Simulation summary

Q: What does hybrid DFT (HSE06) give for N on the P site complexed with antisite P on the In sublattice in InP (most favourable atomic arrangement for each defect charge) (remark: the pair may not be bound)?
A: The algebraically smallest eigenvalue of P$_{ij}$, the elastic dipole tensor, in the +2 charge state with E$_{F}$ at the valence-band edge (positive if the crystal expands) is -15.6 eV, the elastic dipole P$_{mid}$ (intermediate eigenvalue, positive for outward expansion of the crystal), charge +2, E$_{F}$ = VBM is -14.3 eV and the P$_{max}$(q = +2, E$_{F}$ = E$_{VBM}$), largest eigenvalue of the elastic dipole tensor (positive = expansion) is -6.4 eV.

Task: estimate the RPBE on rescaled r2SCAN geometries result for H migration by the interstitial mechanism in CoSi2 in Fm-3m (remark: not checked against measurements).
Answer: migration barrier for 3D diffusion without ZPE correction 0.18 eV and migration energy E$_{m}$ for three-dimensional diffusion including r2SCAN ZPE 0.15 eV

Task: estimate the PBEsol on HSE06 geometries result for Cr on the Al site in sapphire (Al$_{2}$O$_{3}$) (charge +2, spin 1/2, about C1 symmetry, nucleus: Al with 6 O at 1.84 to 1.95 Å, 3.3 Å from the atom with the most spin) (remark: the isotropic part lacks core polarization).
Answer: a$_{iso}$(²⁷Al) 10.2 MHz and ²⁷Al dipolar hyperfine coupling b (A$_{∥}$ = a$_{iso}$ + 2b) 1.42 MHz

Task: estimate the r2SCAN+rVV10 result for a loss peak (mostly the Si-H stretch of SiH bonded to three Si) in the infrared difference spectrum (after less before, reacting groups only, field normal to the surface, 20 cm-1 line width) of the step BCl3(g) → BCl2* + Cl* (at two bonded surface atoms (bare Si and bare Si)) on Si(110) slab with H atoms on the remaining surface sites (computational cell 1.3 nm² in area) (remark: not checked against measurements; the product may have lower forms).
Answer: loss of infrared intensity per cell, expressed as that of a single line of equal height 28 km/mol

Task: estimate the B3LYP-D4/C-PCM result for the intermediate in the aqueous cleavage of the Ge-Ge bond of Ge(OH)-Ge at a corner of a ten-atom cage cut from germanium and capped with H, as on a (111) face (a cluster model of germanium) by OH⁻ (3 further explicit waters, etchant at 1 mol/L, direct path with no adduct; at this point: with the bond broken and a new group on the center).
Answer: Ge-Ge bond distance (bond to the leaving group) 3.768 angstrom

Q: What does DFT (r2SCAN) give for an O atom (neighbours In at 2.09 Å (which has 5 O), In at 2.22 Å (6 O), In at 2.24 Å (6 O), In at 2.25 Å (6 O)) in amorphous In-Ga-Zn oxide (In:Ga:Zn = 10:1:1) (defect-free, quenched sample 5) (remark: not checked against measurements; a learned potential made the glass)?
A: The initial-state O 1s core-level shift (CLS) from the mean O binding energy in the defect-free film is 0.18 eV.

Task: estimate the HISS result for oxygen vacancy near the a-SiO$_{2}$/a-InGaZnO$_{4}$ interface (z = 1.5 Å into amorphous SiO$_{2}$, with z = 0 at interface 2) (remark: one site in one model; one charge is only metastable; includes a wider rearrangement of the stack; an unsure charge correction; the same calculation in HSE06 missed its lab check).
Answer: ε(+2/+1) − E$_{VBM}$, a-InGaZnO$_{4}$ 5.85 eV

Task: estimate the r2SCAN ΔSCF on r2SCAN+rVV10 geometries result for a surface Zn atom (bonded to 3 O, and to O of the adsorbate; 1.2 Å below the adsorbate-free surface's top heavy atom) beside the adsorbed product of the step O-SnCl3* + H2O → O-SnCl2(OH)* + HCl (earlier: SnCl4 binds at O-H and loses Cl as HCl) on hydroxyl-covered wurtzite-type ZnO(0001) bearing 5.6 bridge-bonded OH groups per square nanometer (surface concentration Γ = 0.92 nm⁻²) (remark: its lab check passed, but had no case like this; the slab has an unscreened polarization field; the product may have lower forms).
Answer: relaxation contribution to the Zn 2p3/2 chemical shift with respect to the substrate peak 0.20 eV

Task: estimate the r2SCAN+rVV10//rev-vdW-DF2 result for cyclo[CCCHCHCH] species on the Al-terminated (110) face of D0₂₃-ZrAl$_{3}$ (remark: the same calculation in rev-vdW-DF2 missed its lab check).
Answer: formation energy w.r.t. CH$_{4}$(g) + H$_{2}$(g) 6.51 eV

Q: What does LAK on r2SCAN geometries give for a Ga atom (bonded to 5 O; 3.98 Å from the defect) at an O vacancy holding one H (charge +1; as H on metal; the missing O was bonded to 3 In and 1 Ga; nearest metals In at 2.1 Å, In at 2.1 Å, Ga at 2.4 Å, In at 2.6 Å and In at 3.6 Å) in amorphous indium-gallium oxide (3:1 In:Ga) (remark: such values missed their lab check; a learned potential made the glass; the sign means little, as η is near 1)?
A: The ⁷¹Ga quadrupole coupling C_Q (eQV_zz/h) is 13.8 MHz.

Task: estimate the r2SCAN+rVV10 result for the reaction O-WCl5* + H → O-WCl4* + HCl (ligand's removal by a hydrogen atom; following O-H* + WCl6 → O-WCl5* + HCl; the grafted W is bonded to one O of the surface) on α-cristobalite SiO2(101) with 4.9 single silanols per nm² (1.63 nm² cell).
Answer: change in outward dipole moment per cell from the pre-reaction to the post-reaction surface (any gaseous product removed) -0.01 e Å

Q: What does r2SCAN-D4/SMD//B3LYP-D4 with no outer waters give for the aqueous conversion of [TeOF(OH)2]⁻ (seesaw, singlet) to [TeF(OH)4]⁻ (square pyramidal, singlet) (water gained or lost referenced to the liquid) (remark: not checked against measurements)?
A: The standard Gibbs energy change (ΔG°, 25 °C) is 20.4 kJ/mol.

Task: estimate the CCSD(T)//ωB97X-D3(BJ) result for the gas-phase dissociative ionization e⁻ + MoF5(SH) → MoF4(SH) + F⁺ + 2 e⁻ (remark: not checked against measurements; some of this molecule's thresholds have a large triples correction).
Answer: thermochemical threshold E$_{th}$(0 K) 20.37 eV

Task: estimate the LAK on r2SCAN geometries result for an O atom (bonded to 1 In, 1 Ga and 1 Zn; 3.06 Å from the defect) (the lower in coupling of 2 such) at an O vacancy holding one H (charge -1; as H on metal; the missing O was bonded to 2 In and 2 Zn; nearest metals Zn at 1.8 Å, Zn at 2.0 Å, In at 2.1 Å, In at 2.6 Å and Zn at 3.8 Å) in amorphous InGaZnO4 (remark: such values missed their lab check; a learned potential made the glass; it may ionize in a larger cell; metals trap two of the electrons, and in HSE06 such forms are almost never as stable as charge +1).
Answer: ¹⁷O quadrupolar coupling constant C_Q 4.31 MHz

Task: estimate the LAK on r2SCAN geometries result for an O atom (bonded to 3 In and 1 Zn; to 4 In and 1 Zn without the defect; 3.30 Å from the defect) at an O vacancy (charge 0; the missing O was bonded to 3 In; nearest metals In at 2.0 Å, In at 2.3 Å, In at 2.6 Å, Zn at 3.2 Å and Zn at 3.3 Å) in amorphous In-Zn oxide (In:Zn = 1:1) (remark: such values missed their lab check; a learned potential made the glass; it may ionize in a larger cell).
Answer: ¹⁷O quadrupolar coupling constant C_Q -2.22 MHz

Q: What does DFT (r2SCAN) give for carbon trapped by the titanium vacancy in TiB$_{2}$ in P6/mmm (C with 3 NN B, host B off-site, incl. E$_{f}$(V_Ti), relative to diamond and pure Ti) (remark: not checked against measurements)?
A: The heat of solution without zero-point correction is 7.87 eV.